DFT results

With r2SCAN+rVV10, we obtain for an O3≡Si• dangling bond near the SiO2/Si(110) interface (4.3 Å into the amorphous SiO2 from interface 2, total charge 0, reaction: Si• + H2O → Si-OH + H) (remark: one path at one site in one model; an end point may not be fully relaxed; not checked against measurements) a formation energy of the initial state from the neutral dangling bond and gas-phase H2O of -0.33 eV.